DFT results

Within r2SCAN+rVV10, one He atom in glassy La2Si2O7 (static, min.-energy site, 1 cell, d(center–nearest atom) = 2.72 Å in pristine glass, min. contact d(He···O) = 2.74 Å) (remark: a learned potential made the glass) is found to have a Bader effective charge of helium of -0.02 e, a max. atomic displ. (host atoms) of 0.04 Å and a strain energy of the glass network of 0.00 eV.
Interstitial He in Ta [P42/mnm] (most stable site, He next to 4 Ta) was studied in r2SCAN, where its q_Bader(He) equals -0.20 e and its He Bader volume equals 4.2 Å³.
an excess helium atom in a-Ti35Al15N50 (in one cell, at the highest saddle of the easiest endless path, with nearby atoms Ti 1.81, Ti 1.93, N 2.02, N 2.08 Å away) was studied in r2SCAN (remark: a learned potential made the glass), where its partial charge on helium from Bader analysis equals -0.08 e, its approx. partial volume V_He equals 6.7 Å³, its change in supercell magnetic moment upon He insertion equals 0.03 Bohr magnetons and its largest single-atom displacement in the host matrix (species: N) equals 0.31 Å.
Within r2SCAN, a He interstitial defect in cubic palladium [Fm-3m, no. 225] (lowest-energy site, He coordinated by 6 Pd) (remark: run without spin, though r2SCAN would give the crystal moments) is found to have a q_Bader(He) of -0.09 e and a He Bader volume of 3.5 Å³.